{"compound": "Ba2AlTaO6", "space_group": "Fm-3m", "system": "temperature: 300, mass of: Ba, mass: 87.6", "method": "Boltzmann equation in r²SCAN, with Ba's mass set to 87.6", "mean lattice thermal conductivity at 300 K by the Boltzmann equation in r2SCAN, with one element's mass changed [W/(m K)]": 7.90, "lattice thermal conductivity in its best direction at 300 K by the Boltzmann equation in r2SCAN, with one element's mass changed [W/(m K)]": 7.90, "lattice thermal conductivity in its worst direction at 300 K by the Boltzmann equation in r2SCAN, with one element's mass changed [W/(m K)]": 7.90, "ratio of the best direction's lattice thermal conductivity to the worst's at 300 K by the Boltzmann equation in r2SCAN, with one element's mass changed": 1.00, "mean lattice thermal conductivity with one isotope of each element at 300 K by the Boltzmann equation in r2SCAN, with one element's mass changed [W/(m K)]": 7.92, "mean width of the phonons, as a share of their frequency, at 300 K by the Boltzmann equation in r2SCAN, with one element's mass changed [%]": 1.84}
{"compound": "TiPdPb", "space_group": "F-43m", "system": "temperature: 300, mass of: Pb, mass: 118.7", "method": "Boltzmann equation in r²SCAN, with Pb's mass set to 118.7", "mean lattice thermal conductivity at 300 K by the Boltzmann equation in r2SCAN, with one element's mass changed [W/(m K)]": 9.99, "lattice thermal conductivity in its best direction at 300 K by the Boltzmann equation in r2SCAN, with one element's mass changed [W/(m K)]": 9.99, "lattice thermal conductivity in its worst direction at 300 K by the Boltzmann equation in r2SCAN, with one element's mass changed [W/(m K)]": 9.99, "ratio of the best direction's lattice thermal conductivity to the worst's at 300 K by the Boltzmann equation in r2SCAN, with one element's mass changed": 1.00, "mean lattice thermal conductivity with one isotope of each element at 300 K by the Boltzmann equation in r2SCAN, with one element's mass changed [W/(m K)]": 10.27, "mean width of the phonons, as a share of their frequency, at 300 K by the Boltzmann equation in r2SCAN, with one element's mass changed [%]": 0.90}
{"compound": "MgPo", "space_group": "F-43m", "system": "temperature: 300, mass of: Mg, mass: 209.0", "method": "Boltzmann equation in r²SCAN+rVV10, with Mg's mass set to 209", "mean lattice thermal conductivity at 300 K by the Boltzmann equation in r2SCAN, with one element's mass changed [W/(m K)]": 4.54, "lattice thermal conductivity in its best direction at 300 K by the Boltzmann equation in r2SCAN, with one element's mass changed [W/(m K)]": 4.54, "lattice thermal conductivity in its worst direction at 300 K by the Boltzmann equation in r2SCAN, with one element's mass changed [W/(m K)]": 4.54, "ratio of the best direction's lattice thermal conductivity to the worst's at 300 K by the Boltzmann equation in r2SCAN, with one element's mass changed": 1.00, "mean lattice thermal conductivity with one isotope of each element at 300 K by the Boltzmann equation in r2SCAN, with one element's mass changed [W/(m K)]": 4.71, "mean width of the phonons, as a share of their frequency, at 300 K by the Boltzmann equation in r2SCAN, with one element's mass changed [%]": 2.11}
{"compound": "Li5SrMgBi2Sb", "space_group": "R3m", "system": "temperature: 300, mass of: Sb, mass: 209.0", "method": "Boltzmann equation in r²SCAN+rVV10, with Sb's mass set to 209", "remark": "relaxed again to a volume 9% larger than its try's", "mean lattice thermal conductivity at 300 K by the Boltzmann equation in r2SCAN, with one element's mass changed [W/(m K)]": 1.73, "lattice thermal conductivity in its best direction at 300 K by the Boltzmann equation in r2SCAN, with one element's mass changed [W/(m K)]": 1.93, "lattice thermal conductivity in its worst direction at 300 K by the Boltzmann equation in r2SCAN, with one element's mass changed [W/(m K)]": 1.33, "ratio of the best direction's lattice thermal conductivity to the worst's at 300 K by the Boltzmann equation in r2SCAN, with one element's mass changed": 1.45, "mean lattice thermal conductivity with one isotope of each element at 300 K by the Boltzmann equation in r2SCAN, with one element's mass changed [W/(m K)]": 1.74, "mean width of the phonons, as a share of their frequency, at 300 K by the Boltzmann equation in r2SCAN, with one element's mass changed [%]": 4.96}